Simulation summary

| Crystal | Space group | System | Theory | Remark | Isotropic ²⁹Si hyperfine parameter A_iso [MHz] | ²⁹Si anisotropic HFCC A_aniso (A∥ = A_iso + 2A_aniso) [MHz] |
|---|---|---|---|---|---|---|
| diamond cubic Si | Fd-3m, cubic | (V_Si–S_Si) defect complex, charge -1, spin 1/2, about Cs symmetry, nucleus: Si with 4 Si at 2.36 Å, 4.09 Å from the atom with the most spin, mean of 2 alike | r2SCAN on HSE06 geometries | sensitive to the k-mesh; the isotropic part lacks core polarization | -19.2 | -2.02 |